Simulation summary

formula & space group & system & method & result \\
\hline
Mo2Ir3Co3 & P-6m2 & W substituting for Mo (site 1 of 2), 1 in 6 & PBEsol+DMFT & largest paramagnetic-state d-shell local moment at long times 0.415 μB; max. instantaneous d moment 1.772 μB \\
Co$_3$Ni$_2$Pt & I4$_1$/amd & (001)-oriented surface, 5.3 Å film & PBEsol+DMFT & largest paramagnetic-state d-shell local moment at long times 1.797 μB; max. instantaneous d moment 1.937 μB \\
Al$_8$Fe$_4$Tb & I4/mmm & neutral H interstitial, 26-atom cell & PBEsol+DMFT & largest paramagnetic-state d-shell local moment at long times 1.038 μB; max. instantaneous d moment 1.925 μB \\
DyNiSb2 & P4/nmm & - & PBEsol+DMFT & largest paramagnetic-state d-shell local moment at long times 0.076 μB; max. instantaneous d moment 0.954 μB; quasiparticle mass enhancement 1/Z 1.172 \\
CGe$_2$Mn$_2$Zr$_2$ & I4/mmm & - & PBEsol+DMFT & largest paramagnetic-state d-shell local moment at long times 2.114 μB; max. instantaneous d moment 2.737 μB \\
HfNb2WSi2 & Fmm2 & - & PBEsol+DMFT & largest paramagnetic-state d-shell local moment at long times 0.094 μB; max. instantaneous d moment 1.728 μB; quasiparticle mass enhancement 1/Z 1.056 \\
CoIr & I4$_1$/amd & - & PBEsol+DMFT & largest paramagnetic-state d-shell local moment at long times 0.406 μB; max. instantaneous d moment 1.534 μB; quasiparticle mass enhancement 1/Z 1.517 \\
Mn$_7$P$_4$ & P$\bar{6}$m2 & - & PBEsol+DMFT & largest paramagnetic-state d-shell local moment at long times 3.496 μB; max. instantaneous d moment 3.658 μB \\
ordered Ta$_{2.5}$Nb$_{0.5}$Te$_4$ & Pm & - & PBEsol+DMFT & largest paramagnetic-state d-shell local moment at long times 0.098 μB; max. instantaneous d moment 1.710 μB; quasiparticle mass enhancement 1/Z 1.018 \\
Ni3Fe & P4/nmm & - & PBEsol+DMFT & largest paramagnetic-state d-shell local moment at long times 2.034 μB; max. instantaneous d moment 2.518 μB \\
AuNiPd$_2$ & R$\bar{3}$m & - & PBEsol+DMFT & largest paramagnetic-state d-shell local moment at long times 0.876 μB; max. instantaneous d moment 1.056 μB \\
Fe$_2$NNiZn & P4/mmm & - & PBEsol+DMFT & largest paramagnetic-state d-shell local moment at long times 1.691 μB; max. instantaneous d moment 2.261 μB \\